First-principles data

Crystal	Symmetry	System	Theory	Remark	ω_max(Γ) [1/cm]
KMgAs	P4/nmm	(100) biaxial strain, ε = +1.5%	PET-OMAD-S (machine-learned potential)	without LO-TO splitting	288